| Crystal | System | Theory | Nuclear quadrupole coupling constant (NQCC) of gallium-69 [MHz] | Voronoi spin population of the atom [electrons] |
|---|---|---|---|---|
| hexagonal GaN | As substituting for N complexed with Li substituting for Ga (AsN–LiGa), charge -1, spin 1/2, about C3v symmetry, nucleus: Ga with 3 N at 1.93 to 1.95 Å and 1 As at 2.30 Å, 2.3 Å from the atom with the most spin, mean of 3 alike | PBEsol on HSE06 geometries | -6.97 | 0.025 |
| monoclinic Ga2O3 | Tc on Ga's site, charge +2, spin 1, on the Ga site with 6 O at a mean 2.00 Å, about C1 symmetry, nucleus: Ga with 4 O at 1.81 to 1.93 Å, 3.4 Å from the atom with the most spin | PBEsol on HSE06 geometries | 34.1 | 0.010 |